Calculated properties

Task: estimate the TASK on r²SCAN geometries result for GaP (F-43m) with Te on 6.25% of the P sites (1.5×10²¹ cm⁻³) (periodic array of neutral dopants, at the undoped r2SCAN lattice, no spin-orbit coupling) (remark: the same calculation in HSE06 missed its lab check; the sampled k-points may miss some valleys).
Answer: Fermi energy referenced to the VBM 2.620 eV, electron effective mass from the plasma frequency 0.389 m0 and unscreened plasma energy ħω_p 2.34 eV

Q: What does TASK on r²SCAN geometries give for InN (P63mc) with O on 6.25% of the N sites (2.0×10²¹ cm⁻³) (periodic array of neutral dopants, at the undoped r2SCAN lattice, no spin-orbit coupling) (remark: the same calculation in HSE06 missed its lab check)?
A: The Fermi energy referenced to the VBM is 2.406 eV, the energy upshift ΔE of the fundamental absorption edge is 2.095 eV, the electron effective mass from the plasma frequency is 0.525 m0 and the unscreened plasma energy ħω_p is 2.30 eV.

Task: estimate the LAK on r²SCAN geometries result for α-Ga<sub>2</sub>O<sub>3</sub> (R-3c) doped with Ta on 6.25% of the Ga sites (2.6×10²¹ cm⁻³) (periodic array of neutral dopants, at the undoped r2SCAN lattice, no spin-orbit coupling) (remark: the same calculation in HSE06 missed its lab check; dopant states pin the Fermi level, so the carrier count is an estimate).
Answer: Fermi energy referenced to the VBM 4.802 eV